{"formula": "CuBr(110) [F-43m] with a TaB2(0001) [P6/mmm] overlayer", "xc": "r²SCAN+rVV10", "remark": "this method failed a lab check: work of separation", "work per unit area to separate the interface into two free surfaces [J m-2]": 2.34}
{"formula": "Au(111)–LaInO3(100) (orthorhombic perovskite type) interface", "xc": "r²SCAN+rVV10", "remark": "this method failed a lab check: a work of adhesion's change between two substrates", "reversible work per unit area to separate the interface into two free surfaces [J m-2]": 0.960, "work of adhesion (lesser of the work of separation and twice the metal surface energy) [J m-2]": 0.964, "Young–Dupré contact angle [°]": 102}
{"formula": "P63/mmc TiSe(10-10) on Pm-3m ScPd3(111)", "xc": "r²SCAN+rVV10", "work per unit area to separate the interface into two free surfaces [J m-2]": 2.05, "closest atomic contact across the interface [Å]": 2.44, "work function of TiSe minus that of ScPd3 [eV]": -0.561}
{"formula": "P63/mmc AgCoO2(10-10) on Fd-3m Ge(110)", "xc": "r²SCAN+rVV10", "work per unit area to separate the interface into two free surfaces [J m-2]": 1.29, "closest atomic contact across the interface [Å]": 1.91, "potential step due to the interface dipole [eV]": 0.0966}
{"formula": "MoTe2(0001) [P63/mmc] with an AgI(111)B [F-43m] overlayer", "xc": "r²SCAN+rVV10", "work per unit area to separate the interface into two free surfaces [J m-2]": 0.248, "closest atomic contact across the interface [Å]": 2.80, "potential step due to the interface dipole [eV]": 0.990}
{"formula": "CdS(100) [F-43m] with a FeGa3(001) [P42/mnm] overlayer", "xc": "r²SCAN+rVV10", "work per unit area to separate the interface into two free surfaces [J m-2]": 1.48, "closest atomic contact across the interface [Å]": 2.40, "potential step due to the interface dipole [eV]": 0.0339}
{"formula": "Nd2O2Te(103) [I4/mmm] with a Ti2InN(0001) [P63/mmc] overlayer", "xc": "r²SCAN+rVV10", "remark": "this method failed a lab check: work of separation", "work per unit area to separate the interface into two free surfaces [J m-2]": 2.08}
{"formula": "ZrO2(11-1) [P21/c] with a RbCl(100) [Fm-3m] overlayer", "xc": "r²SCAN+rVV10", "work per unit area to separate the interface into two free surfaces [J m-2]": 0.410, "closest atomic contact across the interface [Å]": 2.70, "potential step due to the interface dipole [eV]": -1.04}
{"formula": "MgSiN2(010) [Pna21] with a MgS(100) [Fm-3m] overlayer", "xc": "r²SCAN+rVV10", "work per unit area to separate the interface into two free surfaces [J m-2]": 1.97, "closest atomic contact across the interface [Å]": 2.05, "potential step due to the interface dipole [eV]": -0.344}
{"formula": "Sr3V2O8(0001) [R-3m] with a MgI2(0001) [P-3m1] overlayer", "xc": "r²SCAN+rVV10", "work per unit area to separate the interface into two free surfaces [J m-2]": 0.239, "closest atomic contact across the interface [Å]": 3.46, "potential step due to the interface dipole [eV]": 0.146}
{"formula": "I4/mmm Sr2TiO4(001) on Fm-3m RbH(100)", "xc": "r²SCAN+rVV10", "work per unit area to separate the interface into two free surfaces [J m-2]": 0.296, "closest atomic contact across the interface [Å]": 2.77, "potential step due to the interface dipole [eV]": 0.414}
{"formula": "Ca2Ta2O7(110) [Fd-3m] with an YB12(110) [Fm-3m] overlayer", "xc": "r²SCAN+rVV10", "remark": "this method failed a lab check: work of separation", "work per unit area to separate the interface into two free surfaces [J m-2]": 1.30}